Calculated properties

- O5PaSbTh2 (001) [P4/nmm]: r2SCAN+rVV10 vacuum work function 5.48 eV
- LaPa8Th (001) [P4/nmm]: r2SCAN vacuum work function 2.65 eV
- VW [P4/nmm], (100) surface: PBE vacuum work function 4.02 eV
- HfPS [P4/nmm], (001) surface: r2SCAN vacuum work function 4.42 eV
- LaPt (010) [Cmcm]: r2SCAN vacuum work function 2.50 eV
- LaPd2In [P63/mmc], (11-20) surface: r2SCAN vacuum work function 3.49 eV
- CaSn3 (111) [Pm-3m]: r2SCAN+rVV10 vacuum work function 3.68 eV
- Si2ThV2 (103) [I4/mmm]: r2SCAN vacuum work function 3.66 eV
- AuPdSr2 (331) [Fm-3m]: r2SCAN vacuum work function 2.54 eV
- B2BaNi2 (001) [I4/mmm], no spin: r2SCAN vacuum work function 2.22 eV
- theta-Al2Cu (211) [I4/mcm]: r2SCAN vacuum work function 4.19 eV
- Au3GeSr (201) [P4/nmm]: PBE vacuum work function 3.81 eV
- Hf2Se (0001) [P6_3/mmc]: r2SCAN vacuum work function 4.91 eV
- AgBaBi (001) [P4/nmm]: r2SCAN vacuum work function 2.18 eV
- Ir2BeAl [Fm-3m], (110) surface: r2SCAN vacuum work function 5.00 eV
- In4LaNi (010) [Cmcm], no spin: r2SCAN vacuum work function 4.05 eV
- NaPd2Sc (110) [Fm-3m]: PBE vacuum work function 3.43 eV
- C15 NaPt2 [Fd-3m], (100) surface: r2SCAN vacuum work function 4.43 eV
- TcY2 (101) [I4/mcm]: PBE vacuum work function 3.11 eV
- HLaNiSn (210) [Pnma], no spin: r2SCAN+rVV10 vacuum work function 3.04 eV
- BaGe2Pd2 (103) [I4/mmm]: r2SCAN vacuum work function 3.21 eV
- SnNbS2 [P-3m1], (0001) surface: r2SCAN vacuum work function 6.12 eV
- Cu2Ge2Th (103) [I4/mmm]: r2SCAN+rVV10 vacuum work function 3.86 eV
- Ho3Ir [Pnma], (010) surface: r2SCAN vacuum work function 2.87 eV
- CuGa2Rh (221) [Cmme]: r2SCAN vacuum work function 4.49 eV
- BaAu2 [P6/mmm], (20-21) surface: PBE vacuum work function 3.34 eV
- Al2LiPt (110) [Fm-3m]: r2SCAN vacuum work function 3.73 eV
- K2Pd3Sb (10-11) [R-3m]: r2SCAN vacuum work function 2.14 eV
- LiMo2Ni7 [C2/m], (001) surface, no spin: r2SCAN vacuum work function 2.71 eV
- Al12Mo (100) [Im-3]: r2SCAN vacuum work function 4.11 eV
- GeLaRh (001) [P4/nmm]: r2SCAN+rVV10 vacuum work function 2.43 eV
- PaSi (001) [Cmcm]: r2SCAN vacuum work function 3.20 eV